{"compound": "monoclinic bismuth(III) oxide", "space_group": "C2/c", "expt.": "Bi2O3 (P21/c): cohesive energy = 1735.6 kJ/mol (298 K, enthalpy of atomisation at 298.15 K); Bi2O3 (α (bismite), P21/c): density = 9.37 g/cm³ (calculated from unit cell, X-ray density)", "method": "PBE", "mass per unit volume [g/cc]": 8.87, "cohesive energy of the solid [eV per atom]": 4.04}